First-principles data

crystal; space group; case; functional; remark; ⁹¹Zr isotropic hyperfine coupling constant [MHz]
monoclinic zirconium oxide; P2₁/c, monoclinic; substitutional Sn impurity at the Zr site (SnZr), charge -1, spin 1/2, about C1 symmetry, nucleus: Zr with 7 O at 2.07 to 2.27 Å, 3.52 Å from the atom with the most spin; r2SCAN on HSE06 geometries; "this charge is never the stable one; the isotropic part is numerically unsure by about 3 MHz; the isotropic part lacks core polarization; in a test radical the isotropic part was over 25% off the all-electron value"; 4.50